First-principles data

Pt2B [P-3m1], (11-22) surface
functional: r²SCAN+rVV10
WF: 5.35 eV

Au$_3$CuY$_3$CaSi$_4$ [P6$_3$/mmc]
functional: r2SCAN
volume per atom: 20.4 Å^3/atom

Ti$_3$Si$_2$N$_6$(0001) surface [R$\bar{3}$m]
functional: r2SCAN
WF: 5.10 eV

Ni$_2$Mg$_3$(001) surface [Cmmm], NM calculation
functional: r2SCAN
WF: 3.29 eV

Sn$_5$O$_6$(210) surface [P2$_1$/c]
functional: r2SCAN
surface energy γ: 0.46 J m-2

TiAlRbO$_4$ [Pna2$_1$]
functional: an optimally tuned hybrid (PBE-based)
short-range HFX fraction α$_{SR}$ (tuned): 28.5 %
mean-square spread of the Wannier orbital chosen for optimal tuning: 1.16 Å²

Hf$_2$ScCd$_2$NaS$_8$(102) surface [P222$_1$]
functional: r²SCAN+rVV10
surface energy γ: 0.65 J m-2

Nb$_2$Ga$_2$Sr$_3$BaO$_{12}$(102) surface [P4$_2$/mcm]
functional: r2SCAN
surface energy γ: 1.34 J m-2

Pb$_3$LiSiSe$_4$Br$_3$(02$\bar{2}$1) surface [P3m1]
functional: r2SCAN
surface energy γ: 0.14 J m-2

WIr8Tl [Cmmm]
functional: r2SCAN
⟨γ⟩_Wulff: 1.13 J m-2
relative area of the most exposed facet family in the Wulff construction: 67 %
flatness of the equilibrium crystal shape: 4.5
elongation of the equilibrium crystal shape: 1
sphericity of the equilibrium crystal shape: 0.65
formation energy of a 5 nm nanoparticle: 0.164 eV/atom

Pd$_2$FeSc$_6$ [P$\bar{6}$2m]
functional: r2SCAN
theoretical energy band gap: 0.00 eV

palladium(IV) oxide [Pa$\bar{3}$]
functional: r2SCAN
E$_f$: -0.38 eV/atom